Calculated properties

AgZn2AlO4 (I-42m)
functional: HISS
computed bandgap energy: 2.82 eV

tetragonal bismuth oxybromide (P4/nmm)
functional: PBEsol
heat of formation: -1.28 eV atom⁻¹
observed: formation enthalpy = -297 kJ/mol

MgCd3Se4 (P-43m)
functional: r2SCAN
mean atomic volume: 28.2 Å3/atom

VMo2 (I4/mmm)
functional: PBEsol
single-crystal elastic constant C13: 156.7 GPa
single-crystal elastic constant C33: 454.8 GPa
single-crystal elastic constant C44: 82.64 GPa
Poisson's ratio (Voigt–Reuss–Hill average): 0.318
isotropic aggregate V_P: 6.537 km/s
isotropic aggregate V_S: 3.379 km/s

Zr2Ir3Cd2 (R-3m)
functional: PBEsol
heat of formation: -0.49 eV atom⁻¹

Cd4Hg2STe5 (P3m1), biaxial ε_∥ = +2%, (0001) plane
functional: PET-OMAD-S (machine-learned potential)
mean atomic volume: 33.6 Å3/atom

Tl2AlH5 (P4/mmm)
functional: LDA
heat of formation: 0.12 eV atom⁻¹

As2SSe2 (R-3m), +3% biaxial strain in the (0001) plane, other dimensions held
functional: HSE06+D3(BJ)
computed E_g (direct): 0.656 eV
strain energy per atom: 18.86 meV atom⁻¹
⟨σ_∥⟩ (tension positive): 4.655 GPa

AgCuCdGeS4 (I-4), on the lattice of AgCuCdSiS4
functional: HISS+SOC
computed E_g (direct): 2.113 eV

Eu2Mg2SiGe (Pmc21)
functional: r2SCAN
mean atomic volume: 24.0 Å3/atom

Ti2Cu2InGa (P-6m2)
functional: optB88-vdW
computed bandgap energy: 0.00 eV

Cs2RbZn3H9 (R-3m)
functional: r2SCAN
remark: without LO-TO splitting
highest optical phonon frequency at Γ: 1300 cm⁻¹